Simulation summary

CuGa4AlTe8 (P-42m, tetragonal) by DFT-r2SCAN => formation energy -0.41 eV per atom